r²SCAN + spin-orbit coupling gives ThSi2-type YSi2 (r2SCAN-relaxed structure) a Fermi velocity averaged over the Fermi surface of 7.84 ×10⁵ m/s. ωB97M-V/SMD//B3LYP-D4 predicts that the third intermediate in the aqueous cleavage of the Si-N bond of SiH2(NH2)-NHSiH3 (a cluster model of hydrogen-rich nitride or polysilazane) by F⁻ (3 further explicit waters, etchant at 1 mol/L, associative path; at this point: adduct) has a Si–N(leaving group) Wiberg bond index of 0.57, a partial charge on the central Si from IAO population analysis of 1.31 e and a q_IAO(leaving N) of -1.16 e. ωB97M-V//ωB97X-D3(BJ) predicts that gaseous Ir(SiH3)(CO)4 (name: tetracarbonyl(silyl)iridium) has an Ir(5d) character of the hole left by vertical ionisation of 47 %, a C(2p) character of the hole left by vertical ionisation of 19 %, an O(2p) character of the hole left by vertical ionisation of 15 %, a C(2s) character of the hole left by vertical ionisation of 12 %, a proportion of the orbital losing an electron on vertical ionization that is not described by the free atoms' occupied shells of 5 % and a root-mean-square (RMS) radius of the orbital from which the electron is removed in vertical ionization of 1.8 Å. HISS gives V_O + 2 H near the a-HfO2/a-InGaZn4O7 interface (6.7 Å from interface 1 on the amorphous InGaZn4O7 side) (remark: one site in one model; a lower structure may be missing; not checked against measurements) an EB (positive = exothermic binding) from 2 atomic H, same charge +2 on both sides of the reaction of 4.42 eV and a binding energy of 2 H relative to free atoms (positive = bound), with the Fermi level at the conduction band minimum of amorphous InGaZn4O7 of 4.42 eV. LAK + Boltzmann transport with a constant mean free path gives CdPd2Ca2 (Immm) (r2SCAN-relaxed structure, a < b < c) (remark: not checked against measurements) a transverse orbital magnetoresistance Δρ/ρ at Bλ = 100 T nm (averaged over three axes) of 1.4 %, a transverse orbital magnetoresistance Δρ/ρ at Bλ = 1000 T nm (averaged over three axes) of 33 %, a longitudinal orbital magnetoresistance Δρ/ρ at Bℓ = 100 T nm, averaged over three axes of 0.69 % and a longitudinal orbital magnetoresistance Δρ/ρ at Bℓ = 1000 T nm, averaged over three axes of 13 %. rev-vdW-DF2//r²SCAN+rVV10 gives the reaction HfCl4 → HfCl3* + Cl* at a full inhibitor layer of hexanethiol (bound by HexSH → C6H13S* + ½ H2; 6.1 per nm²) on Cu(111) (clean surface) (1.48 nm² supercell) (remark: not checked against measurements; an inhibitor lifts off the surface, over an unknown barrier; from a constrained structure, not a true saddle; includes a rearrangement of the surface; the inhibitors move aside, over an unknown barrier; the top may be a constrained point on the way into the layer) a transition-state energy relative to the separated reactants of 1.74 eV, a reaction barrier from the adsorbed state of 1.99 eV and a shift of the transition-state energy by the inhibitor, inhibited less uninhibited surface, each at its best site of 2.38 eV. HISS gives N on O's site in monoclinic HfO2 (P21/c) (on the O site with 3 Hf neighbours at a mean 2.08 Å, net spin 0 μB at charge +3 and 1 μB at charge +2, in a metastable form at charge +2) (remark: one charge is never the lowest (negative U); this method missed its lab check) an ε(2+/3+) − Ev of 1.89 eV and an Ec − ε(2+/3+) of 4.69 eV. ωB97M-V//ωB97X-D3(BJ) gives the gas-phase dissociation Mo(NtBu)F2⁺ → MoF2⁺ + NtBu (remark: not checked against measurements) an E_diss at 0 K of 5.52 eV. BEEF-vdW on rev-vdW-DF2 geometries predicts that an ordered monolayer of the phosphonic acid C11H25O4P (R-PO(OH)2 → RPO3H* + H*, R = 11-hydroxyundecyl, H* on a surface anion) on bare anatase TiO2(101) (remark: not checked against measurements; a small difference, which magnifies errors) has an energy change per molecule added on taking the packing density from 2.58 to 3.45 per nm² (negative if energy is released) of -2.6 eV. HSE06 on r²SCAN geometries (VASP) predicts that substitutional Si on the Ge site at the (111) extrinsic stacking fault in Ge (Fd-3m) (q = 0, with respect to the same defect in the bulk) (remark: not checked against measurements) has a segregation energy in a cubic-stacked layer 1.2 Å from the fault centre of -0.008 eV and a segregation energy in a hexagonally stacked layer 2.0 Å from the fault centre of 0.010 eV. rev-vdW-DF2 predicts that adsorbed PH2 on the Si-terminated (011) facet of PtSi (axes chosen so that b < a < c) (remark: this method missed its lab check) has a formation energy relative to PH3(g) and H2(g) of -1.02 eV. ωB97M-V//ωB97X-D3(BJ) predicts that the gas-phase bond fission of BH(PH3) yielding B(PH3) + H (remark: not checked against measurements; a ground state's spin is unsure) has a bond cleavage energy at 0 K of 3.88 eV. RPBE on r²SCAN+rVV10 geometries predicts that FE Hf0.5Zr0.5O2(111) (Pca2_1) between (111)-oriented platinum plates with no voltage across them (6 cation planes thick, ordered alloy, fcc Pt strained to fit the film, abrupt single-domain model, polarization counted from cubic fluorite, polarized from bottom to top, with one O vacancy just above cation plane 1 from the bottom (by its place in the cubic fluorite), on a site that is fourfold in the bulk, one per 45 Å², neutral cell) (remark: not checked against measurements; an electrode reconstructed) has a vacancy formation energy E_f (O2 reference at 0 K, no correction) of 2.70 eV. DFT (PBEsol) predicts that the band of the Mo-Cl stretch of Cl bonded to Mo (one mode per cell) at the reacting site after the step MoO2Cl2 → MoOCl2* + O* on bare ruthenium (0001) substrate (cell area 1.0 nm²) (remark: not checked against measurements; the product may have lower forms) has a per-cell infrared absorption intensity for light polarized normal to the surface of 31 km/mol. LDA on r²SCAN geometries gives the extrinsic SF on (111) in CdTe (F-43m) (remark: not checked against measurements) a fault energy per unit area of 14.3 mJ/m². DFT (r2SCAN) gives Zr at the coincidence interface between Cu(111) and bcc Ta(110) (solute coverage 1 atom per 0.78 nm², 14:10 coincidence cell, 10.2° rotation, Ta strained 3.1% and -2.7%) (remark: this method missed its lab check; an idealized interface, with no sites tried inside the Ta; the conductor would break within itself first) a solute-induced change in the work of separation per solute atom in the Rice-Wang model, solute on the Cu side after fracture (negative = embrittling) of 0.08 eV and a segregation-induced change in ideal work of fracture per unit area, solute ending up on the Cu fracture surface of 0.02 J/m^2. DFT (r2SCAN) gives fcc Rh(100) under a thin melt-quenched Rh2O3 layer (layer of 43 atoms per nm², mean of 2 samples, 116 Å² surface cell) (remark: a learned potential made the layer) an average Rh–O bond length between deposited atoms and the substrate of 2.04 Å and a d_avg of Rh–Rh bonds between added and substrate atoms of 3.00 Å. ωB97M-V//ωB97X-D3(BJ) gives gaseous La(OMe) (name: methoxolanthanum) (remark: not a one-electron transition, so may not be a spectrum's first strong band) a ΔE_relax (cation, neutral geometry → cation geometry) of -0.03 eV. HSE06 on r²SCAN geometries predicts that an O atom (bonded to 2 In and 1 Ga; 3.73 Å from the defect) at an O vacancy holding two H (charge +2; as one H on metal and a hydroxyl; the missing O was bonded to 2 In and 2 Zn; nearest metals In at 2.0 Å, Zn at 2.2 Å, In at 2.4 Å, Zn at 2.7 Å and Zn at 3.1 Å) in amorphous In-Ga-Zn-O (In:Ga:Zn = 3:1:1) (remark: such values missed their lab check; a learned potential made the glass) has a NQCC C_Q for ¹⁷O of 6.22 MHz. HSE06-D3(BJ)//r²SCAN+rVV10 gives the reaction O-H* + hexyne → O-(hexyne·H)* (hexyne = 3-hexyne) on hydroxylated monoclinic ZrO2(-111), with 4.5 bridging OH per nm² (1.33 nm² cell) (remark: r2SCAN+rVV10 missed its lab check on barriers; a lower path may exist) a reaction barrier from the adsorbed state of 1.24 eV and a transition-state energy relative to the separated reactants of 0.29 eV. DFT (PBEsol) gives germanium-alloyed rutile TiO2 containing 7 Ge in place of Ti per 8 formula units (one quasi-random cell, stress-free, space group Immm, the ideal rutile cell's axes a ≤ b) (remark: the same calculation in r2SCAN+rVV10 missed its lab check; undoped rutile TiO2 comes out much too soft) a soft-mode frequency along the a axis of 93 cm^-1, a soft-mode wavenumber along b of 93 cm^-1, a soft-mode frequency ωs in the c direction of 448 cm^-1, a Δε_soft/ε_ion along a of 0.19, a soft-mode fraction of the ionic dielectric constant along b of 0.19 and a fraction of the c-axis ionic permittivity due to the soft mode of 0.94. hybrid DFT (HSE06) gives a Pd-on-Si substitution (Pd_Si) in 4H-SiC (at the h site of Si, total magnetic moment 2 μ_B for q = 0 and 3 μ_B for q = -1) (remark: such energies were too low in their lab check) a photon energy of vertical emission on electron capture at charge 0, if radiative of 1.35 eV, an E_opt (vertical), electron photoionization to the conduction band from charge -1 of 1.92 eV, a vertical optical emission energy, defect to valence band, charge -1 before capture of 1.22 eV and a vertical photoionisation energy for hole release from charge state 0 of 1.79 eV. optB88-vdW//r²SCAN+rVV10 predicts that the reaction APTES → SiC9H23NO3* (in which the surface's N-Si bond parts; APTES = (3-aminopropyl)triethoxysilane) on a-Si3N4 surface bearing 4.3 NH2 groups and 4.3 NH groups per nm² (1.16 nm² supercell) (remark: r2SCAN+rVV10 missed its lab check on barriers; crowded by its periodic images; its edge-sharing tetrahedra may be unusually reactive; one patch of a glass that a learned potential made; the slab has a lower form) has a reaction barrier from the adsorbed state of 1.53 eV. ωB97M-V//ωB97X-D3(BJ) predicts that the gas-phase dissociative ionization e⁻ + Si(NEtMe)(OMe)3 → Si(NEtMe)(OMe)2⁺ + OCH3 + 2 e⁻ (remark: not checked against measurements) has a thermodynamic energy threshold E_thr at 0 K of 10.75 eV.